Computed values

ligand exchange between ZrF₄ and SiH₃N(CH₃)₂ to give Zr(N(CH₃)₂)F₃ and SiH₃F in the gas phase by ωB97X-D3(BJ) -> new Zr–N bond length in the first product 2.00 angstrom, Mayer bond order (MBO) of the newly formed Zr–N bond in the first product 0.99, Hirshfeld stockholder charge on the first product's zirconium atom 0.91 e, length of the newly formed Si–F bond in the second product 1.61 angstrom, Mayer bond order of the new Si-F bond in the second product 1.06, partial atomic charge of silicon in the second product (Hirshfeld method) 0.43 e
amorphous TiO2, reaction Ti-O + H2 → Ti-H + H-O of one molecule with one Ti-O bond, at one 1.92 Å bond picked as typical, with the attacked Ti bonded to 6 O, and the leaving O to 3 Ti at angles of 97° and 155° to the bond by r²SCAN on r²SCAN+rVV10 geometries (remark: the same calculation in r2SCAN+rVV10 missed its lab check on reaction energies; a learned potential made the glass; the search is unsure in glasses with a metal; reducing the cations instead may be far more favourable; the attacked bond doesn't fully break) -> product-state energy with the free molecule plus empty glass as the zero of energy (negative = more stable) 1.42 eV
the third transition state in the aqueous cleavage of the Si-O bond of SiF3-OGe(OH)3 (a cluster model of SiGe's oxide) by OH⁻, 3 further explicit waters, etchant at 1 mol/L, associative path; at this point: 3 H transfers by B3LYP-D4/C-PCM -> Si-O bond distance (bond to the leaving group) 1.826 angstrom, magnitude of the imaginary vibrational frequency 656 cm^-1
Ba3Al5 [P63/mmc], r2SCAN structure by r²SCAN + spin-orbit coupling -> average carrier speed at the Fermi level 4.30 ×10⁵ m/s
TaPd [P4/nmm], DFT-r2SCAN optimised crystal structure by hybrid DFT (HSE06) -> G/A (ballistic) across (001) 0.380 ×10¹⁵ S/m², G/A (ballistic) across (100) 0.679 ×10¹⁵ S/m², G/A (ballistic) across (110) 0.645 ×10¹⁵ S/m², G/A (ballistic) across (101) 0.619 ×10¹⁵ S/m², G/A (ballistic) across (111) 0.623 ×10¹⁵ S/m²
monoclinic P21/c ZrO₂ doped with 6.25% Si on the cation sites, epitaxially strained to the (001) plane of the polar phase at +3% biaxial strain, in its own lowest-energy orientation, single Zr₃₀Si₂O₆₄ SQS by r²SCAN+rVV10 (remark: not checked against measurements) -> shortest cell edge in the pseudocubic setting 5.118 angstrom, intermediate pseudocubic lattice constant 5.200 angstrom, longest pseudocubic lattice constant 5.465 angstrom
H_i in a-In-Ga-Zn-O (In:Ga:Zn = 5:1:6), structure 7, 162 atoms per cell by DD-PBE0 (remark: a learned potential made the glass; not checked against measurements) -> Ec − E(+1/-1) between the ground-state sites of the two charge states (q = -1: hydride only) -0.72 eV, (+1/-1) charge transition level below the conduction band minimum, between the most stable site of each charge state -0.25 eV
amorphous form of In₂O₃, O atom (bonded to 4 In; 2.45 Å from the defect) at an O vacancy holding one H (charge +1; as H on metal; the missing O was bonded to 4 In; nearest metals In at 2.0 Å, In at 2.1 Å, In at 2.4 Å, In at 2.4 Å and In at 3.7 Å) by DFT (r2SCAN) (remark: such values missed their lab check; a learned potential made the glass) -> electric quadrupole coupling constant C_Q of the O-17 nucleus -2.03 MHz, electric field gradient asymmetry parameter 0.19
YMgAl [P6̄2m], DFT-r2SCAN optimised crystal structure by r²SCAN + Boltzmann transport with a constant mean free path (remark: not checked against measurements) -> orbital magnetoresistance with the field perpendicular to the current (three-axis average, field × mean free path = 100 T nm) 2.2 %, orbital magnetoresistance with the field perpendicular to the current (three-axis average, field × mean free path = 1000 T nm) 100 %, orbital magnetoresistance with field parallel to current (average of three axes, B times mean free path = 100 T nm) 0.53 %, orbital magnetoresistance with field parallel to current (average of three axes, B times mean free path = 1000 T nm) 11 %
an isolated pair of neutral Mn and Pb atoms, lowest electronic state found, positive if the Pb end is positive by scalar-relativistic r²SCAN -> μ(R = 2.4 Å) -2.03 D
the reaction Al(acac)(CH3)2* → Al(acac)(CH3)* + CH3* on Al-terminated θ-CuAl2(001), acac: acetylacetonate by r²SCAN+rVV10//rev-vdW-DF2 (remark: the same calculation in rev-vdW-DF2 missed its lab check) -> Ea from the adsorbed reactant 0.26 eV, transition-state energy relative to the gas-phase reactant -1.73 eV
Cl_i in a-In-Ga-Zn-O (In:Ga:Zn = 2:2:1), at a site where it rests at charge -1 as a chloride ion, with Cl bonded to In at 2.60 Å, In at 2.61 Å, In at 2.65 Å, In at 2.86 Å, Fermi level at the conduction band minimum, against ½Cl2 by DD-PBE0 (remark: a learned potential made the glass; not checked against measurements; one site in one model) -> energy required to form the defect in charge state -1 -1.36 eV